DFT results

Within DFT-HSE06, substitutional Mo on the W site in tetragonal V3W (P4/mmm) (1 in 8) is found to have a substitution energy of -0.12 eV.

Within DFT-HSE06, substitutional Pd on the Si site in orthorhombic CoNiSi (Pnma) (1 in 8) (remark: doubtful: it includes the strain energy of another functional's geometry) is found to have a substitution energy of -2.84 eV.

Within DFT-HSE06, rhombohedral LaAl3S6 (R3) is found to have a volume of 19.3 Å³/atom.

Substitutional Au on the Hg site in tetragonal Ba2Hg (I4/mmm) (1 in 9) was studied in DFT-PBEsol, where its substitution energy equals -0.11 eV.

a tetragonal TaCuZn2(110) slab (P4/mmm) (5.9 Å film) was studied in DFT-PBEsol, where its density of states within about 0.2 eV of the Fermi level equals 0.556 states/eV per atom.

Within HSE06@PBE, the (11-20) surface of PbCdSTe (R3m) (6.3 Å film) is found to have an electron affinity of 2.95 eV.

a cubic Sc6In2O(111) slab (Fm-3m) (15.4 Å film) was studied in DFT-HSE06, where its calculated band gap equals 0.00 eV.

Within DFT-PBEsol, Fe12Co3Ni (Pm-3m) is found to have a formation energy of 0.00 eV/atom.

monoclinic Sr6Te5Se (C2/m) was studied in DFT-HSE06, where its mean distance from Te to its 6 nearest neighbours equals 3.334 Å.

S substituting for Ge (5-fold site) in Ru2Ge3 (P-4c2) (1 in 24) was studied in DFT-PBEsol, where its substitution energy equals 1.41 eV.

Substitutional P on the C site (site 2 of 2) in monoclinic LiC2O2 (C2/m) (1 in 20) was studied in r²SCAN+D4, where its substitution energy equals 0.82 eV.

Within DFT-r2SCAN, substitutional Zn on the Cu site in monoclinic Pd6CuAs (C2/m) (1 in 4) is found to have a lattice constant a of 5.819 Å, a lattice constant b of 5.820 Å, a lattice constant c of 7.465 Å, a mean distance from the doped site to its 12 nearest neighbours of 2.697 Å and a change in volume per atom of 0.424 %.